| compound | symmetry | functional | surface energy [J/m²] |
|---|---|---|---|
| Ca2GeO4 (010) | Pnma, no. 62 | r2SCAN meta-GGA | 1.1 |